Computed values

LDA run on Hg3S2Te in I4/mmm, No. 139 finished: density of states within about 0.2 eV of the Fermi energy = 0.407 states/eV per atom, shear modulus (VRH average) = 24.62 GPa, aggregate Young's modulus Y (VRH) = 66.75 GPa, single-crystal elastic constant C11 = 107.4 GPa, single-crystal elastic constant C12 = 65.63 GPa, single-crystal elastic constant C13 = 51.95 GPa
AM05 run on RuNbO4 in Cmmm, No. 65, applied [001]–[010] shear of +2.25% finished: density of states within about 0.2 eV of the Fermi energy = 0.631 states/eV per atom, spin polarization around the Fermi energy = -39.55 %, largest local spin magnetic moment μ_spin = 0.504 μ_B